DFT results

According to r2SCAN+rVV10, a Br atom (bonded to 2 In of the surface) of reacted HBr (split into Br (on In) and H (on O)) on bare bixbyite In2O3(111) (coverage 0.56 per nm²) (remark: other products may be lower) has a shortest bond length Br-In (to the surface) of 2.81 Å, a longest bond length Br-In (to the surface) of 2.96 Å and a height above the adsorbate-free surface's top heavy atom of 1.0 Å.